{"formula": "monoclinic AgPt2Se4", "sg": "P2/m, no. 10", "case": "neutral V_Ag defect, 28-atom host supercell, chemical potentials taken from the elemental phases", "xc": "DFT (PBEsol)", "formation energy [eV]": 0.74}
{"formula": "triclinic Al11Re4", "sg": "P-1, no. 2", "case": "neutral Re_Al defect (site 5 of 6), Re-rich limit, 30-atom supercell", "xc": "r2SCAN meta-GGA", "formation energy [eV]": 1.36}
{"formula": "tetragonal Ag4Br3I", "sg": "I-42m, no. 121", "case": "neutral V_Br defect (site 2 of 2), 32-atom host supercell, chemical potentials taken from the elemental phases", "xc": "HSE06 hybrid DFT", "remark": "doubtful: it includes the strain energy of another functional's geometry", "formation energy [eV]": 3.04}
{"formula": "triclinic CuO7Rb4Si2", "sg": "P-1, no. 2", "case": "neutral V_O defect (site 3 of 4), 28-atom host supercell, chemical potentials taken from the elemental phases", "xc": "MACE-MPA-0+D3(BJ) (machine-learned potential)", "formation energy [eV]": 5.47}